Computed values

freestanding (100)-oriented antipolar Pbca HfO2 thin film with a thickness of 6 cation layers, indexed in a 10.0 × 5.2 × 5.0 Å basis, double-sided HCl adsorption, 1 per side per 26 Å² cell by LDA on r2SCAN+rVV10 geometries (remark: not checked against measurements; the bare film is only metastable) => average adsorption energy E_ads per HCl molecule, referenced to the clean slab (negative if favourable) -2.294 eV
(101)-oriented alpha-cristobalite SiO2 with 4.9 Q3 Si-OH surface sites per nm², band of the O-H stretch of OH bonded to Al (one mode per cell) at the reacting site after the step Al-O-H* + HfCl4 → Al-O-HfCl3* + HCl (earlier: AlMe3 monomer binds at O-H and loses Me as CH4, then H2O replaces the grafted group's Me with OH, releasing CH4 (twice)), 1.6 nm² supercell by DFT-PBEsol (remark: such values missed their lab check in r2SCAN+rVV10; the product may have lower forms) => harmonic frequency ω 3780 1/cm